DFT results

Task: estimate the r2SCAN+rVV10 result for the 180° polarization domain wall on the (010) plane of orthorhombic HfO2 (space group No. 29, Pca2_1) (with the tetragonal pattern kept and the polar layers in register, strained across the polar axis by -3% along a and 0% along b) (remark: not checked against measurements).
Answer: theoretical band gap (of a single domain, on the supercell's k-mesh) 4.93 eV, theoretical band gap (with the walls, on the supercell's k-mesh) 4.84 eV, VBM shift relative to a single domain 0.09 eV and CBO relative to a single domain 0.00 eV

Task: estimate the DFT (r2SCAN) result for a free-standing 1.77 nm thick (100) film of CoSi2 in Fm-3m (13 atomic layers, both faces Si-terminated, 300 K, current along [001]) (remark: not checked against measurements).
Answer: ballistic electrical conductance per unit transverse length 20.2 G₀/nm, Sharvin conductance per unit cross section GSh/A 0.884 ×10¹⁵ S/m², ratio of ballistic conductance per cross-sectional area to that of the bulk 1.12 and ratio of electrical conductivity to that of the bulk for a common constant relaxation time 0.944

Task: estimate the r2SCAN+rVV10 result for Ca and Sn co-doped wurtzite AlN (4.17% and 4.17% of cation sites, respectively) (stress-free, one quasi-random Al44Ca2Sn2N48 cell).
Answer: effective coordination number (ECN) of N 3.9 and mean interatomic distance from N to its bonded neighbors 1.902 Å

Q: What does RPBE on rev-vdW-DF2 geometries give for single In atom on freestanding pristine monolayer 1H-TaS2 (remark: not checked against measurements)?
A: The barrier to cross the sheet from its landing position is 5.55 eV.

Q: What does HSE06 on r2SCAN geometries give for a Zn atom (bonded to 4 O; 3.51 Å from the defect) at interstitial H (charge -1; as H on metal; nearest metals Zn at 1.6 Å, Zn at 1.8 Å, In at 2.9 Å, Zn at 3.0 Å and In at 3.3 Å) in In-Ga-Zn oxide (amorphous, 1:1:4 metal atomic ratio) (remark: such values missed their lab check; a learned potential made the glass; usually not the lowest form at this charge)?
A: The ⁶⁷Zn C_Q is 20.1 MHz.

Q: What does a collision-limit estimate on r2SCAN-D4//PBE0-D3(BJ) give for the gas-phase reaction LaCp2(vinyl) → LaCp2 + vinyl (remark: not checked against measurements)?
A: The log10 k∞ (s⁻¹), upper bound, 200 °C is -15.3, the log10 k∞ (s⁻¹), upper bound, 300 °C is -9.5 and the log10 k∞ (s⁻¹), upper bound, 400 °C is -5.4.

Task: estimate the PBE0-D3(BJ) on r2SCAN+rVV10 geometries result for the reaction Ta-O + HF → Ta-F + H-O of one molecule with one Ta-O bond in amorphous Ta2O5 network (at one 1.9 Å bond picked as typical, with the attacked Ta bonded to 6 O, and the leaving O to 3 Ta at angles of 125° and 140° to the bond) (remark: the same calculation in r2SCAN+rVV10 missed its lab check on reaction energies; a learned potential made the glass; the search is unsure in glasses with a metal; the molecule splits at another bond first; the attacked bond doesn't fully break).
Answer: reaction energy relative to the gas-phase molecule and the pristine glass (negative = exothermic) 0.65 eV

Q: What does rev-vdW-DF2 give for the elementary step CH3CCCCH2* → CH3CC* + CH2C* on RhAl(110) with mixed Al/Rh termination?
A: The C···C distance in the TS, breaking bond is 1.91 Å, the TS imaginary mode frequency with a frozen slab (absolute value) is 424 cm-1, the net Bader charge of the adsorbate at the transition state is -1.26 e and the zero-point vibrational energy correction to the forward reaction barrier is -0.06 eV.

Task: estimate the PW6B95-D3(BJ)//ωB97X-D3(BJ) result for the reactant complex of the gas-phase oxidative addition Ir(acac) + HI → IrH(acac)I (singlet; acac: acetylacetonate) (remark: not checked against measurements).
Answer: enthalpy change from the free reactants at 298 K -118.7 kJ/mol

Q: What does PBEsol + Boltzmann transport with a constant mean free path give for alpha-titanium in #194 (r2SCAN structure) (remark: the same calculation in r2SCAN missed its lab check; the lattice has imaginary phonons at 295 K in one or more functionals)?
A: The nH(295 K) from the magnitude of the mean Hall coefficient is 5.68 ×10²² cm⁻³ and the μH(295 K) per nm of mean free path is 0.957 cm² V⁻¹ s⁻¹.

Q: What does LAK give for Rh5Ga2As in #55 (r2SCAN structure, axes c < a < b)?
A: The mean Fermi velocity vF is 2.50 ×10⁵ m/s.

Q: What does rev-vdW-DF2 give for the reaction Ni(Me-amd)2* → Ni(Me-amd)* + Me-amd* on Si-terminated NiSi2(111) (Me-amd: N,N'-dimethylacetamidinate) (remark: this method puts whole depositions too far uphill)?
A: The energy of reaction with all species adsorbed separately is -1.07 eV.

Task: estimate the CCSD(T)//ωB97X-D3(BJ) result for the electron-induced dipolar dissociation of gaseous CH2CHO into HCO⁺ and CH2⁻ (parent molecule: vinoxy radical) (remark: not checked against measurements).
Answer: 0 K thermochemical limit for the reaction 11.68 eV

Task: estimate the RPBE//rev-vdW-DF2 result for the dissociation of adsorbed NH2N into adsorbed NH2 and N on Cu(111) (remark: not checked against measurements).
Answer: energy of reaction with all species adsorbed separately 0.19 eV

Q: What does ωB97M-V/SMD//B3LYP-D4 with 12 explicit outer waters give for the reaction [VO2(C2H4O2)(H2O)3]⁺ ⇌ [VO(C2H3O2)(OH)2(H2O)] + H2O + H⁺ in aqueous solution (ligand, in any protonation state: acetate) (remark: this method missed its lab check; the method's mean absolute error on like measurements is 1.6 log units)?
A: The −log Ka at 25 °C is 2.5 and the standard Gibbs free energy of reaction at 25 °C is 14.2 kJ/mol.

Task: estimate the scalar-relativistic ωB97M-V result for an isolated neutral Li–Kr atom pair (lowest electronic state found, head-on collision, by centre-of-mass energy) (remark: not checked against measurements).
Answer: classical turning point at 1000 eV 0.2914 Å and classical turning point at 3000 eV 0.1702 Å

Q: What does PBEsol ΔSCF on r2SCAN geometries give for C substituting for P in indium monophosphide (charge -1, atom: In with 1 C at 2.23 Å and 3 P at 2.61 Å, 2.2 Å from the defect) (remark: such values missed their lab check, which had only other elements; one k-point can split like atoms by about 0.3 eV)?
A: The In 3d core-level shift (CLS) referenced to the ideal bulk crystal is -0.44 eV.

Q: What does DFT (LDA) give for tetragonal (P42/nmc) HfO2 with Zn on 9.38% of the cation sites and compensating vacancies on 4.69% of the O sites (stress-free, one quasi-random Hf29Zn3O61 cell) (remark: the same calculation in r2SCAN+rVV10 missed its lab check; the tetragonal cell is distorted, and is tetragonal only on average)?
A: The tr(ε^S)/3 (static, relative) is 24.3, the smallest principal component of the clamped static dielectric tensor is 22.0, the median principal value of the static relative permittivity tensor, constant strain is 24.6 and the maximum principal static dielectric constant, strain-clamped is 26.2.

Task: estimate the LAK on r2SCAN geometries result for a Zn atom (neighbours O at 1.91, 1.93, 2.06 and 2.11 Å; nearest metal Zn at 2.74 Å; 3.86 Å from the defect) at an O vacancy (charge +2; the missing O was bonded to 1 Ga and 2 Zn; nearest metals Ga at 1.9 Å, Zn at 2.9 Å, Ga at 2.9 Å, Zn at 3.0 Å and Zn at 3.1 Å) in a-Ga-Zn-O (cation ratio Ga:Zn = 2:1) (remark: such values missed their lab check; a learned potential made the glass).
Answer: ⁶⁷Zn C_Q -24.6 MHz and quadrupolar asymmetry 0.41

Q: What does r2SCAN ΔSCF on r2SCAN+rVV10 geometries give for a surface Mo atom (bonded to 10 Mo, and to Si of the adsorbate; level with the adsorbate-free surface's top heavy atom) beside reacted SiH2Cl2 (split into SiH2 (on Mo) and 2 × Cl (on Mo)) on bare Mo(110) surface (coverage 0.89 per nm²) (remark: its lab check passed, but had no case like this; other products may be lower)?
A: The EB(Mo 3d5/2) (EF = 0, calibrated to one experimental line) is 227.56 eV, the molybdenum 3d5/2 core-electron binding energy shift (ΔCEBE) from the same level in the substrate is -0.33 eV, the initial-state contribution to the Mo 3d5/2 core-level shift relative to the substrate peak is -0.28 eV and the final-state relaxation term in BE(Mo 3d5/2) − BE(substrate Mo 3d5/2) is -0.05 eV.

Task: estimate the TASK on r2SCAN geometries result for GaN (P63mc) at a doping level of 2.7×10²¹ cm⁻³ (6.25% substitution of Ga by Si) (periodic array of neutral dopants, at the undoped r2SCAN lattice, no spin-orbit coupling) (remark: the same calculation in HSE06 missed its lab check).
Answer: increase in the optical gap ΔEg,opt (undoped host, rigid bands, equal electron density) 2.227 eV, optical effective mass m*_opt from rigidly filling the undoped host's conduction band with as many electrons 0.603 m0 and unscreened plasma energy of the undoped host in the rigid-band approximation at the same electron concentration 2.51 eV

Q: What does PBE0-D3(BJ)//ωB97X-D3(BJ) give for the gas-phase dissociative ionization e⁻ + SnCl4(py) → SnCl3(py) + Cl⁺ + 2 e⁻ (py: pyridine) (remark: not checked against measurements)?
A: The 0 K thermochemical limit for the reaction is 16.26 eV.

Task: estimate the PBE0-D3(BJ)//ωB97X-D3(BJ) result for dissociative electron capture by gaseous NiHBr to give NiBr + H⁻ (remark: not checked against measurements).
Answer: 0 K thermochemical limit for the reaction 1.73 eV

Task: estimate the rev-vdW-DF2 result for the reaction SiCl* → Cl* + Si* on Rh(111) (remark: this method missed its lab check).
Answer: Ea from the adsorbed reactant 0.75 eV